Simulation summary

Formula & Space group & Method & Formation energy [eV atom⁻¹] \\
\hline
CuI$_6$U & #5 & r2SCAN+U+rVV10 & -0.78 \\
CaMgO$_4$Pb & #74 & r2SCAN & -2.19 \\
BaCaSn & Pnma & r2SCAN & -0.83 \\
Sr2Mg5Zn12 & R-3m & r2SCAN & -0.14 \\
PdPtRh & #156 & r2SCAN & 0.01 \\
MoSeCl3 & C2/c & r2SCAN+U+rVV10 & -0.88 \\
Cu$_4$MoO$_{16}$W$_3$ & #1 & r2SCAN & -1.76 \\
CMo$_3$Ni$_3$ & #227 & r2SCAN & -0.04 \\
Pd$_2$Sc$_6$Zn & #71 & r2SCAN & -0.49 \\
C$_{18}$H$_{12}$B$_2$O$_4$ & #18 & r2SCAN+rVV10 & -0.29 \\
C$_{14}$H$_{28}$CuN$_2$O$_{12}$S$_2$ & #2 & r2SCAN+rVV10 & -0.57 \\
MnTiS3 & R-3 & r2SCAN & -1.31 \\
Ge$_3$Ta$_4$V & #140 & r2SCAN & -0.42 \\
IO$_6$SrTl & #149 & r2SCAN & -1.20 \\
B$_4$F$_2$H$_5$NaO$_8$ & #2 & r2SCAN & -2.11 \\
Ba$_2$Ga$_2$Sn$_2$Sr & #71 & r2SCAN & -0.72 \\
K2TiOSe2 & C2/m & r2SCAN+rVV10 & -1.86 \\
B$_6$Fe$_2$Sc & #71 & r2SCAN & -0.41 \\
EuVF6 & R-3 & r2SCAN+U & -3.57 \\
BiO$_5$RbSr$_2$ & #71 & r2SCAN & -2.11 \\
Y3AuGa3 & C2/m & r2SCAN & -0.82 \\
Ag$_2$O$_7$Se$_2$ & #12 & r2SCAN & -0.48 \\
Hf$_2$N$_2$S & #164 & r2SCAN & -1.98 \\
MnPt2Al8 & Immm & r2SCAN & -0.54 \\